Computed values

According to r2SCAN+rVV10, the band of the Si-O stretch of OH bonded to Si (mixed with the motion of the slab's own bonds; the lower in wavenumber of 2 such; 2 modes per cell) at the reacting site after the step O-H* + SiMe2(NMe2)2 → O-SiMe2(NMe2)* + HNMe2 on α-cristobalite SiO2(101) with 4.9 single silanols per nm² (1.6 nm² cell) (remark: the product may have lower forms) has a bond length averaged over the stretching bonds of 1.629 Å, an axial component of the bond's Cartesian interatomic force constant of 26.2 eV/Å² and a proportion of the band due to the named motion of 70 %.